DFT results

At the PBEsol on rescaled r²SCAN geometries level, an unsupported Ø 1.83 nm nanowire with [110] axial orientation, made of cubic Al1 Rh1 (Pm-3m) (84-atom Al42Rh42 repeat unit) (remark: this method missed its lab check on elements' work functions) shows a work function of 4.25 eV. According to RPBE//r²SCAN+rVV10, the reaction H* + H* → H2(g) (recombinative desorption) at neighbouring atoms of two dimers in one row (Si-H and Si-H) on otherwise clean Si(001)-(2×1) with one subsurface As atom directly below the reaction site (2.36 nm² supercell) (remark: not checked against measurements; a bare dimer is flat rather than buckled in some state; includes a rearrangement after desorption) has a desorption energy of the gaseous product of -0.61 eV. At the r2SCAN level, Ru at the fcc Ir Σ5 (310)[001] symmetric tilt GB (replacing iridium 0.6 Å from the grain-boundary plane, one solute atom for every 0.94 nm²) (remark: this method missed its lab check) shows a segregation energy from a substitutional site in bulk Ir (negative if bound) of 0.24 eV. At the rev-vdW-DF2 level, an adlayer of acac on Mo(321) (1.11 nm² cell, acac: acetylacetonate) shows a work function (0.9 per nm²) of 4.20 eV, a mean Bader charge per adsorbate (0.9 per nm²) of -1.70 e, a work function (1.8 per nm²) of 3.98 eV, a mean Bader charge per adsorbate (1.8 per nm²) of -1.31 e, a work function (2.7 per nm²) of 3.28 eV and a mean Bader charge per adsorbate (2.7 per nm²) of -1.31 e.